Formula	Space group	System	Theory	Result
calcium metagermanate wollastonite	-	substitutional strontium on the calcium site (site 3 of 3), on 1 of 6 sublattice sites	r²SCAN	lattice constant a 7.315 Å; lattice constant b 7.587 Å; lattice constant c 8.143 Å; mean distance from the doped site to its 6 nearest neighbours 2.536 Å; change in volume per atom 1.003 %
Pb3SnS4	Pmm2	-	GGA-PBEsol	lattice constant a 5.862 Å; lattice constant b 8.302 Å; lattice constant c 4.145 Å
L12 Fe3Pt	-	substitutional zinc on the platinum site, on 1 of 8 sublattice sites	r²SCAN	lattice constant a 3.732 Å; mean distance from the doped site to its 12 nearest neighbours 2.607 Å; change in volume per atom -0.881 %
stannite Cu2HgSiTe4	I-42m	substitutional ruthenium on the copper site, on 1 of 8 sublattice sites	r²SCAN	lattice constant a 6.213 Å; lattice constant c 11.66 Å; mean distance from the doped site to its 4 nearest neighbours 2.544 Å; change in volume per atom 0.392 %